one Re atom on free-standing monolayer 1H-WS2 with a vacancy of one W and all its six S neighbours by rev-vdW-DF2 on r2SCAN+rVV10 geometries (remark: the same calculation in r2SCAN+rVV10 missed its lab check; the empty opening is metastable) => adsorption energy at the most stable site, relative to the isolated atom (positive = bound) 8.77 eV, energy of the most strongly bound site measured from the adatom state on the pristine sheet -7.42 eV
Ru (P63/mmc), N-P pair (interstitial N and P on Ru's site), 96-site supercell, 2.48 Å apart, sharing no host neighbours, N beside 5 Ru by RPBE on rescaled r2SCAN geometries (remark: not checked against measurements; the interaction reaches far, so further shells and periodic images may matter) => binding energy E_b (positive values indicate an attractive interaction) 0.327 eV
one H atom on free-standing graphene with a 21.8° tilt boundary of pentagons and heptagons by rev-vdW-DF2 on r2SCAN+rVV10 geometries (remark: barely checked against measurements) => adsorption energy at the most favorable site (isolated-atom reference, positive if exothermic) 1.80 eV, energy relative to ½ H2, at its deepest site 0.63 eV, ΔE_trap at the deepest site (relative to a pristine-sheet adatom, negative if trapped) -0.85 eV
Ta adatom on freestanding 1H-MoS2 (monolayer, ε = 2% biaxial tension) with one S vacancy on each side, nearest to each other by rev-vdW-DF2 on r2SCAN+rVV10 geometries (remark: the same calculation in r2SCAN+rVV10 missed its lab check) => adsorption energy at the most stable site, relative to the isolated atom (positive = bound) 6.83 eV, transition-state energy relative to the isolated atom, for passage through the sheet -4.24 eV, energy of the most strongly bound site measured from the adatom state on the pristine sheet -3.33 eV, energy of the penetration transition state referenced to the adatom on the pristine sheet -0.75 eV
one scandium atom on an unsupported InSe monolayer with one selenium vacancy on the upper side by r2SCAN+rVV10 (remark: this method missed its lab check; a lower state that displaces an atom of the sheet isn't counted) => adsorption energy at the most stable site, relative to the isolated atom (positive = bound) 3.73 eV, energy at the most stable site relative to bulk Sc 0.46 eV, energy of the most strongly bound site measured from the adatom state on the pristine sheet -0.55 eV
NiSi (Pnma), N-O pair (N off-centre on a vacant Ni site and O off-centre on a vacant Ni site), MnP type structure, 96-site supercell, 2.67 Å apart, on lattice sites 3.85 Å apart, sharing 1 host neighbour, N beside 3 Si and 1 Ni, O beside 3 Si by PBEsol on rescaled r2SCAN geometries (remark: not checked against measurements; may include binding to the vacancies beside the guests; the interaction reaches far, so further shells and periodic images may matter) => binding energy E_b (positive values indicate an attractive interaction) 0.575 eV
Mo (Im-3m), B-O pair (interstitial B and interstitial O), 108-site supercell by DFT-r2SCAN (remark: not checked against measurements; the interaction reaches far, so further shells and periodic images may matter) => maximum binding energy among the configurations examined (attraction positive) 0.509 eV
Al (Fm-3m), Mo-O pair (Mo on Al's site and interstitial O), 108-site supercell, 3.44 Å apart, sharing 2 host neighbours, O beside 4 Al by PBEsol on rescaled r2SCAN geometries (remark: not checked against measurements; may not be converged with the k-mesh) => binding energy E_b (positive values indicate an attractive interaction) -0.004 eV
one S atom on free-standing monolayer 1H-WSe2 with one Se vacancy in the upper face by r2SCAN+rVV10 (remark: barely checked against measurements) => adsorption energy at the most favorable site (isolated-atom reference, positive if exothermic) 6.40 eV, ΔE_trap at the deepest site (relative to a pristine-sheet adatom, negative if trapped) -4.78 eV
one strontium atom on free-standing monolayer 1H-MoTe2 with oxygen in place of one tellurium of the upper face by HSE06+rVV10 on r2SCAN+rVV10 geometries (remark: the same calculation in r2SCAN+rVV10 missed its lab check) => adsorption energy at the most stable site, relative to the isolated atom (positive = bound) 3.35 eV, transition-state energy relative to the isolated atom, for passage through the sheet 0.56 eV, energy of the most strongly bound site measured from the adatom state on the pristine sheet -1.86 eV, energy of the penetration transition state referenced to the adatom on the pristine sheet 2.05 eV
Cu (Fm-3m), Co-O pair (Co on Cu's site and interstitial O), 108-site supercell, 3.14 Å apart, sharing 3 host neighbours, O beside 6 Cu by RPBE on rescaled r2SCAN geometries (remark: not checked against measurements) => binding energy E_b (positive values indicate an attractive interaction) -0.076 eV
Rh (Fm-3m), C-H pair (interstitial C and interstitial H), 108-site supercell by RPBE on rescaled r2SCAN geometries (remark: not checked against measurements) => maximum binding energy among the configurations examined (attraction positive) -0.011 eV
isolated Sc atom on substrate-free 1T-HfSe2 single layer with a cross-layer Se vacancy pair on nearest-neighbour top and bottom sites by r2SCAN+rVV10 (remark: this method missed its lab check; the empty opening is metastable) => adsorption energy at the most stable site, relative to the isolated atom (positive = bound) 4.18 eV, energy at the most stable site relative to bulk Sc 0.02 eV, energy of the most strongly bound site measured from the adatom state on the pristine sheet -0.23 eV
one Pb atom on free-standing monolayer 1H-MoSe2 with two neighbouring empty Se columns by r2SCAN+rVV10 (remark: this method missed its lab check) => adsorption energy at the most stable site, relative to the isolated atom (positive = bound) 3.62 eV, transition-state energy relative to the isolated atom, for passage through the sheet -1.68 eV, energy at the most stable site relative to bulk Pb -0.52 eV, ΔE_TS for passing through the sheet (ref. bulk Pb) 1.42 eV, energy of the most strongly bound site measured from the adatom state on the pristine sheet -2.57 eV, energy of the penetration transition state referenced to the adatom on the pristine sheet -0.63 eV
Nb (Im-3m), H-N pair (interstitial H and interstitial N), 108-site supercell, 4.08 Å apart, sharing 1 host neighbour, H beside 4 Nb, N beside 6 Nb by DFT-r2SCAN (remark: not checked against measurements; the interaction reaches far, so further shells and periodic images may matter) => binding energy E_b (positive values indicate an attractive interaction) 0.076 eV
one C atom on free-standing graphene with a trivacancy by HSE06-D3(BJ) on r2SCAN+rVV10 geometries (remark: barely checked against measurements) => adsorption energy at the most favorable site (isolated-atom reference, positive if exothermic) 11.26 eV, ΔE_trap at the deepest site (relative to a pristine-sheet adatom, negative if trapped) -10.29 eV